First-principles data

formula, system, functional, remark, result
amorphous oxide of Ga and Zn in the atomic ratio 5:1, "O atom (bonded to 2 Ga and 1 Zn at 1.89 to 1.94 Å), non-defective cell, melt-quench realization 6", r2SCAN with semicore states, such values missed their lab check; a learned potential made the glass, ¹⁷O C_Q 4.93 MHz
a-In–Ga–Zn–O with cation ratio In:Ga:Zn = 1:4:1, "O atom (bonded to 3 In; 3.41 Å from the defect) at interstitial H (charge +1; as a hydroxyl; nearest metals Zn at 2.4 Å, Ga at 2.5 Å, Ga at 2.5 Å, In at 2.7 Å and In at 2.8 Å)", r2SCAN, such values missed their lab check; a learned potential made the glass, ¹⁷O C_Q 4.29 MHz; η_Q 0.69
amorphous oxide of Ga and Zn in the atomic ratio 1:1, "O atom (bonded to 1 Ga and 2 Zn at 1.83 to 1.99 Å) (the lower in coupling of 2 such), non-defective cell, melt-quench realization 7", LAK on r2SCAN geometries, such values missed their lab check; a learned potential made the glass, ¹⁷O C_Q -3.22 MHz